{"formula": "interstitial H atom near the interface of Si3N4 with GaN(1-100)", "case": "0.0 Å into GaN from interface 2, charge +1 configuration bonded to 1 N, charge -1 configuration bonded to 1 Si", "xc": "HSE", "remark": "one site in one model; one charge is only metastable; the defect moves or rebonds away from this site; the H stays a proton, with its electrons on the stack's own atoms; its depth differs with its charge; this method missed its lab check; includes rebonding", "vertical level above valence band of GaN (charge 0 to +1) [eV]": 2.16, "relaxation energy after the vertical transition (charge 0 to +1) [eV]": 1.94, "mass-weighted displacement ΔQ between the charge states (+1/0) [amu^½ Å]": 7.9}